Formula	Space group	Case	Functional	Remark	Highest zone-center phonon frequency [cm⁻¹]
molybdenum phosphide MoP₂	C2/m, monoclinic	+1.5% (001) biaxial strain	PET-OMat-S (machine-learned potential)	without LO-TO splitting	439